{"formula": "Na3PS3", "sg": "P213", "xc": "HSE", "computed band gap [eV]": 3.44}
{"formula": "NaMgScCl6", "sg": "P-31c, #163", "xc": "r2SCAN+rVV10", "computed band gap [eV]": 4.39}
{"formula": "Na2ZrGeSe4", "sg": "P2/m", "xc": "HSE", "computed band gap [eV]": 0.73}
{"formula": "Hf3Co6Si2", "sg": "Im-3m, #229", "xc": "r²SCAN", "states at the Fermi level per eV per atom of its element (Hf 5d)": 0.56, "states at the Fermi level per eV per atom of its element (Co 3d)": 0.85, "states at the Fermi level per eV per atom of its element (Si 3p)": 0.17}
{"formula": "LaYH2I4", "sg": "P-6m2, #187", "xc": "r2SCAN+rVV10 shifted to the HSE06 gap", "onset of direct absorption at 1 per μm [eV]": 3.84, "computed onset above band gap [eV]": 0.25, "onset of direct absorption at 10 per μm [eV]": 4.33, "direct absorption at 589 nm [per μm]": 0.00, "efficiency of an ideal solar cell 0.5 μm thick by direct absorption [%]": 0.3}
{"formula": "SrRh3Si2", "sg": "Imma, #74", "xc": "r²SCAN", "plasma frequency [eV]": 4.08, "rms Fermi velocity [×10⁵ m/s]": 5.61, "resistivity times mean free path [×10⁻¹⁶ Ω m²]": 17.7, "lowest plasma frequency [eV]": 2.11, "highest plasma frequency [eV]": 6.27, "resistivity times mean free path along best axis [×10⁻¹⁶ Ω m²]": 8.01}
{"formula": "Zr4InC2Se", "sg": "P-6m2, #187", "xc": "r²SCAN", "states at the Fermi level per eV per atom of its element (Zr 4d)": 0.30, "states at the Fermi level per eV per atom of its element (In 5s)": 0.025, "states at the Fermi level per eV per atom of its element (In 5p)": 0.11, "states at the Fermi level per eV per atom of its element (C 2p)": 0.022, "states at the Fermi level per eV per atom of its element (Se 4p)": 0.022}
{"formula": "Ni3Rh2B2", "sg": "C2/m, #12", "xc": "r²SCAN", "colour CIELAB (L*)": 81, "colour CIELAB (a*)": 2, "colour CIELAB (b*)": 7, "colour CIELAB (C*)": 7}
{"formula": "Zr2Ni2Cu2InAl", "sg": "P-4m2, #115", "xc": "r²SCAN", "mean Bader basin volume (Zr) [Å³]": 13.7, "mean Bader basin volume (Ni) [Å³]": 16.9, "mean Bader basin volume (Cu) [Å³]": 15.7, "mean Bader basin volume (In) [Å³]": 18.5, "mean Bader basin volume (Al) [Å³]": 10.0}
{"formula": "Cs4Au2BiP", "sg": "Amm2", "xc": "r2SCAN+rVV10", "nearest neighbours (Au–P) [Å]": 2.38, "nearest neighbours (Au–Bi) [Å]": 2.76, "nearest neighbours (Cs–Au) [Å]": 3.57, "nearest neighbours (Cs–P) [Å]": 3.69}
{"formula": "Bi2CuInSe5", "sg": "Cmc21", "xc": "r2SCAN+rVV10", "distance to the next valence band [eV]": 0.14}
{"formula": "Cu4OF5", "sg": "Pmn2_1, #31", "xc": "r²SCAN", "magnetic moment [μB per atom]": 0.30}
{"formula": "Ca13Mg2", "sg": "P-1", "xc": "r²SCAN", "volume [Å³ per atom]": 40.1}
{"formula": "Cs2AgICl6", "sg": "I4/mmm, #139", "xc": "r2SCAN+rVV10 shifted to the HSE06 gap", "refractive index at 589 nm (across c)": 0.06, "refractive index at 589 nm (along c)": 2.47}
{"formula": "MgTiAu2", "sg": "Fm-3m, #225", "xc": "r²SCAN", "plasma frequency [eV]": 4.90, "rms Fermi velocity [×10⁵ m/s]": 5.11, "resistivity times mean free path [×10⁻¹⁶ Ω m²]": 11.3}
{"formula": "C12H21NO4", "sg": "P1, #1", "xc": "r2SCAN+rVV10 shifted to the HSE06 gap", "refractive index at long wavelengths": 1.57, "electronic permittivity": 2.45, "refractive index at 589 nm": 1.58, "birefringence at long wavelengths": 0.020, "birefringence at 589 nm": 0.021, "Abbe number": 65}